DFT results

Within GGA-PBEsol, Pd3PtSe8 (space group R-3, #148) is found to have an average volume per atom of 19.3 Å3/atom.

Within MACE-MPA-0 (machine-learned potential), K3InBr4 (space group I4/mmm, #139) is found to have an average volume per atom of 37.9 Å3/atom.